According to r²SCAN ΔSCF on r²SCAN+rVV10 geometries, a surface Ni atom (bonded to 4 Si, and to Cl of the adsorbate; 0.2 Å above the adsorbate-free surface's top heavy atom; one of 2 alike) beside intact adsorbed SiH2Cl2 on bare (010) surface of NiSi (space group Pnma, b < a and b < c) (θ = 0.89 nm⁻²) (remark: its lab check passed, but had no case like this; the thin slab distorts; the surface is metastable, as it has a lower form; at best metastable, as a reacted form is lower) has a nickel 2p3/2 core-electron binding energy shift (ΔCEBE) from the same level in the substrate of -0.87 eV, a Ni 2p3/2 core-level shift excluding final-state screening, relative to the same line of the substrate of -0.82 eV and a core-hole screening contribution to the Ni 2p3/2 BE shift relative to the substrate signal of -0.05 eV.